With hybrid DFT (HSE06), we obtain for B2 CaTe (pressure: 1.5 GPa) (remark: doubtful: the gap is so narrow that the bands may be crossed or inverted) a calculated Eg (direct) of 0.127 eV.